Calculations on a surface with F–Si(NH)–S–Si–CN dimers with VASP (PBE, initial state) yield a N 1s binding energy shift of -0.71 eV, a ΔEB(Si 2p) of the left atom of 0.56 eV and a Si 2p chemical shift for the right-hand atom of 0.65 eV. With r2SCAN ΔSCF with a full core hole, we obtain for the S-bridged dimer NC-Si-S-Si-F (ε = +1.5%) a N 1s binding energy shift of -1.23 eV and a Si 2p chemical shift for the right-hand atom of 1.28 eV.